Computed values

Q: What does HSE06 ΔSCF on r2SCAN geometries give for Ge on Zr's site next to Hf on Zr's site in monoclinic ZrO2 in P21/c (charge -2, atom: Hf with 7 O at 2.05 to 2.26 Å, part of the defect) (remark: such values missed their lab check, which had only other elements; the frozen core may make Hf's shifts 10 to 20% too large)?
A: The Hf 4f XPS chemical shift vs. Hf on the Zr site (q = 0) is -0.40 eV.

Q: What does r2SCAN on r2SCAN+rVV10 geometries give for the reaction Ga-O + NH3 → Ga-NH2 + H-O of one molecule with one Ga-O bond in amorphous-phase InGaZnO<sub>4</sub> (attack on Ga with 5 O ligands, at one bond of length 1.91 Å selected for a low TS, leaving O attached to 2 Ga and 1 In at 104° and 105° relative to the bond) (remark: not checked against measurements; a learned potential made the glass; other bonds change too; the search is unsure in glasses with a metal)?
A: The insertion energy of the intact molecule from the gas phase to a site beside the bond in the empty glass is -0.52 eV.

Task: estimate the DFT-r2SCAN result for Mg at the Ga site near the interface of pseudomorphic Al<sub>0.25</sub>Ga<sub>0.75</sub>N on a GaN(0001) substrate (4.0 Å into the Al0.25Ga0.75N from interface 1, the Ga face, (0001), of GaN against Al0.25Ga0.75N) (remark: one site in one model; shallow levels aren't counted).
Answer: stable charge state for E<sub>F</sub> from E<sub>V</sub> to E<sub>C</sub> in GaN -1 e

Task: estimate the G0W0@ωB97X-D3(BJ)//ωB97X-D3(BJ) result for gaseous SnCl3(NCO) (name: trichloro(isocyanato)tin).
Answer: ionisation energy of occupied level 1, counted from the highest, degenerate levels grouped 11.9 eV

Task: estimate the HISS result for O_i in the interfacial region of HfSiO<sub>4</sub> on Si(001) (0.8 Å into the Si from interface 2, the lower (001) face of Si against HfSiO4, bonded to 2 Si at charge 0, bonded to 1 Hf + 1 Si at charge -2, Fermi level at the VBM of Si, against O2 molecules) (remark: one site in one model; not checked against measurements).
Answer: E<sub>form</sub>(q = 0) -3.83 eV

Task: estimate the rev-vdW-DF2 result for SiH2I adsorbed on Si-terminated PtSi(011) (axes b < a < c) precovered with 15.8 Si per nm² (1.58 nm² cell) (remark: the surface itself rearranges; the layer rearranges into a lower form than its reference; the search may have missed a lower arrangement of the layer).
Answer: shortest Si(adsorbate)–Si(surface) bond length 2.34 angstrom, Si–H bond length in the adsorbate 1.49 angstrom and Si–I bond length in the adsorbate 2.48 angstrom

Q: What does r2SCAN+rVV10//rev-vdW-DF2 give for CH<sub>2</sub>CHCH(CH<sub>2</sub>)O adsorbed on the Rh(100) surface (remark: the same calculation in rev-vdW-DF2 missed its lab check)?
A: The formation energy w.r.t. CH<sub>4</sub>(g) + H<sub>2</sub>O(g) + H<sub>2</sub>(g) is 3.23 eV.

Q: What does HSE06-D3(BJ)//r2SCAN+rVV10 give for the reaction O-AlMe2* + H2O2 → O-AlMe(OMe)* + H2O (oxidant's insertion; following O-H* + AlMe3 → O-AlMe2* + CH4; the grafted Al is bonded to one O and one OH of the surface) on low-cristobalite SiO<sub>2</sub>(101) carrying 4.9 single (Q³) SiOH groups per 100 Å² (cell area 1.63 nm²)?
A: The calculated thin-slab band gap with surface states for the starting surface is 5.93 eV, the slab HOMO energy vs. vacuum before reaction is -7.30 eV, the vacuum-aligned lowest empty level of the slab before the surface reaction is -1.37 eV, the calculated post-reaction bandgap of the thin slab with surface states included and any volatile product desorbed is 6.25 eV, the highest occupied level of the slab relative to the vacuum level after the reaction and removal of any gaseous product is -7.61 eV and the slab LUMO energy relative to vacuum after the reaction step (any gaseous product removed) is -1.36 eV.

Q: What does rev-vdW-DF2 give for CH<sub>2</sub>CHCH<sub>2</sub> adsorbed on the Pt(111) surface (remark: this method missed its lab check)?
A: The ΔE<sub>form</sub> (ref. CH<sub>4</sub>(g) and H<sub>2</sub>(g)) is 1.63 eV.

Task: estimate the PBEsol ΔSCF on r2SCAN+rVV10 geometries result for a C atom (in C12H30N4W; bonded to N and 3 C; C-N 1.44 Å, C-C 1.53 to 1.54 Å) of reacted W(NtBu)2(NMe2)2 (turned into C12H31N4OW (with OH from the slab, on Hf and O)) on hydroxylated monoclinic HfO<sub>2</sub> (-111) facet with 2.3 terminal OH and 2.3 μ-OH groups per nm² (surface coverage 0.57 nm⁻²) (remark: not checked against measurements; other products may be lower).
Answer: core-level C 1s binding-energy shift (relative to C bonded to N and 3 C in gaseous W(NtBu)2(NMe2)2) 0.29 eV

Task: estimate the r2SCAN on r2SCAN+rVV10 geometries result for a Hf atom (bonded to 4 N, and to 2 Ru of the surface) of intact adsorbed Hf(NEt2)4 on bare (0001)-oriented ruthenium surface (surface coverage 0.63 nm⁻²).
Answer: ground-state q<sub>Bader</sub>(Hf) 2.20 e, Bader charge on Hf in the core-hole state, including the charge of the hole 1.99 e and core-hole-induced increase in the adsorbate's Bader electron count (overestimates CT) 0.97

Task: estimate the ωB97M-V/C-PCM//B3LYP-D4 result for the aqueous oxidation of the Si-As bond of SiH2(OH)-AsH2 (a cluster model of arsenic-doped silicon) by ClO⁻ (3 additional explicit water molecules, 1 M etchant, single-step oxidation) (remark: this method missed its lab check).
Answer: ΔG(separated reactants → reactant complex) at 25 °C 16.2 kJ mol⁻¹, Gibbs energy of the transition state relative to the separated reactants (Si-O forms, As-O forms, Si-As breaks and O-Cl breaks, 25 °C) 34.2 kJ/mol and ΔG(separated reactants → product complex) at 25 °C -350.7 kJ mol⁻¹

Q: What does rev-vdW-DF2 give for the reaction MoH2Cp2* + H* → MoHCp2* + H2* on Mo(110) precovered with 11.4 H per nm² (supercell area of 1.75 nm²) (remark: this method missed its lab check on clean surfaces' barriers; the barrier may be far too high, as the path may not begin at the reactant's lowest pose; the clean surface was searched harder than the layer; the clean surface's cell may differ in width; the clean surface's value is doubtful)?
A: The coverage-induced shift of the transition-state energy from its clean-surface value, both relative to the gas phase is 1.30 eV.

Q: What does harmonic transition-state theory on r2SCAN+rVV10//rev-vdW-DF2 give for the reaction Al(EtCp)Cl* → Al(EtCp)* + Cl* on Al/Ru-terminated RuAl(110) (remark: the same calculation in rev-vdW-DF2 missed its lab check on barriers; an adsorbate's ring lies on the surface, and has nearly left its metal; the slab's lower magnetic state isn't used)?
A: The log10 of the forward rate coefficient in s⁻¹ at 200 °C is 7.0, the log10 of the forward rate coefficient in s⁻¹ at 300 °C is 7.9 and the log10 of the forward rate coefficient in s⁻¹ at 400 °C is 8.6.

Task: estimate the TASK on r2SCAN geometries result for ZnSe:Na (F-43m, [Na] = 1.4×10²¹ cm⁻³, 6.25% of the Zn sublattice) (periodically doped with neutral impurities, r2SCAN cell parameters from before doping, excluding SOC) (remark: not checked against measurements).
Answer: cell volume times rms matrix element of the dopant potential between valence states separated by 0.78 Å⁻¹ and lying 0.21 eV from the band edge 52 eV Å³

Q: What does DFT-r2SCAN give for InSb (F-43m) with Pb on 3.12% of the In sites (4.5×10²⁰ cm⁻³) (periodic array of neutral dopants, at the undoped r2SCAN+rVV10 lattice, no spin-orbit coupling) (remark: not checked against measurements; its carriers are neither clearly free nor bound; the conduction band edge is ill-defined)?
A: The ΔE<sub>C</sub> on doping, lowest sublevel of the split edge is -0.195 eV, the lowest-sublevel spectral weight of the split conduction band minimum (CBM) is 75 %, the E(2nd-lowest split CBM level, doped) − E<sub>CBM</sub>(undoped) is 0.292 eV and the spectral weight carried by the second-lowest level arising from the conduction-band-edge splitting is 23 %.

Task: estimate the r2SCAN molecular dynamics result for one impact of a neutral 50 eV Ar atom on dimerized Si(100) (2×1) with a single H chemisorbed on every dimer atom (75° from the surface normal, b = 1.98 Å from H (1.4 Å above the top) and b = 1.01 Å from H (1.4 Å above the top), T<sub>slab</sub> = 0 K, depth below the uppermost host atom, negative above) (remark: one trajectory, not a mean).
Answer: potential energy change ΔV at 0.8 fs along the trajectory -0.01 eV, potential energy change ΔV at 5 fs along the trajectory 0.05 eV, potential energy change ΔV at 9.2 fs along the trajectory 0.21 eV, potential energy change ΔV at 13.4 fs along the trajectory 0.38 eV, potential energy change ΔV at 17.6 fs along the trajectory 0.35 eV and potential energy change ΔV at 21.8 fs along the trajectory 0.22 eV

Q: What does DFT-r2SCAN give for Fe on Ga's site next to a vacancy of Ga in wurtzite GaN in P63mc (net spin 5 μB at charge -1 and 6 μB at charge -2) (remark: may be a broken-symmetry spin state; the spin is unsure; this method missed its lab check)?
A: The (−/2−) level relative to the valence band maximum is 1.53 eV and the (−/2−) level's depth below the conduction band minimum is 0.83 eV.

Q: What does harmonic transition-state theory on rev-vdW-DF2 give for the reaction Ni(CH3N(CH2)CH2CH2N(CH3)CH3)Cl2* → NiCl2* + CH3N(CH2)CH2CH2N(CH3)CH3* on Al-terminated NiAl(100) (remark: this method missed its lab check on barriers)?
A: The log10 of the forward rate coefficient in s⁻¹ at 200 °C is 6.8, the log10 of the forward rate coefficient in s⁻¹ at 300 °C is 8.2, the log10 of the forward rate coefficient in s⁻¹ at 400 °C is 9.2 and the log10 of the site-normalized backward rate constant in s⁻¹ at unit coverages, 300 °C is 9.6.

Task: estimate the r2SCAN+rVV10 result for the reaction Si-N + H2S → Si-SH + H-N of one molecule with one Si-N bond in amorphous-phase Si<sub>2</sub>N<sub>2</sub>O (reactant state, molecule at the typical Si–N bond of 1.73 Å, attacked Si: 1 O, 3 N, leaving N: 3 Si at 108°, 111° to the bond) (remark: a learned potential made the glass).
Answer: net Bader charge of the silicon atom under attack 3.15 e, QTAIM charge of the leaving N atom -2.32 e, Bader charge q of the S from the incoming molecule 0.00 e and partial charge (Bader) on the transferred H 0.02 e

Q: What does DFT-HSE06 give for wurtzite-type ZnO with manganese substituted on 33.3% of the cation sites (no applied stress, one SQS realization with cell contents Zn<sub>32</sub>Mn<sub>16</sub>O<sub>48</sub>, uniformly poled (one domain)) (remark: the same calculation in r2SCAN+rVV10 missed its lab check; an electronic state is unsure)?
A: The d<sub>33</sub> is 13.1 pm/V, the d<sub>31</sub> is -6.3 pm/V, the d<sub>15</sub> is -11.4 pm/V and the effective piezoelectric coefficient d33,f of a clamped film along c is 6.30 pm/V.

Q: What does HISS give for F on O's site in amorphous Ga-Zn oxide (Ga:Zn = 1:1) (at an O site originally bonded to Ga at 1.84 Å, Ga at 1.89 Å, Zn at 1.91 Å) (remark: a learned potential made the glass; not checked against measurements; one site in one model; includes a lasting rearrangement of the glass)?
A: The Fermi level, counted upwards from the conduction band minimum, at which the ion takes two electrons and parts into a neutral O vacancy and a distant ion (charge +1) is -0.20 eV.

Q: What does optB86b-vdW give for a bilayer of WSiGeN4 (N-Si-N-W-N-Ge-N from the bottom) on WSiGeN4 (N-Ge-N-W-N-Si-N from the bottom) sliding from AbBcBbA BaAcAaB to AbBcBbA CbBaBbC stacking (site letters run upward through the stack, cations lowercase and anions uppercase) (remark: not checked against measurements)?
A: The lattice parameter fixed to that of the isolated monolayer is 2.957 angstrom and the peak interlayer shear stress (out of AbBcBbA BaAcAaB stacking) is 1328 MPa.

Q: What does DD-PBE0 on HSE06 geometries give for Ti<sub>Al</sub> in AlN (aluminum nitride) (charge 0, spin 1/2, about Cs symmetry, nucleus: Al with 4 N at 1.88 to 1.90 Å, 3.03 Å from the atom with the most spin, mean of 2 alike)?
A: The aluminum-27 nuclear quadrupole coupling eQV_zz/h is -1.80 MHz and the Voronoi spin population of the atom is 0.004 electrons.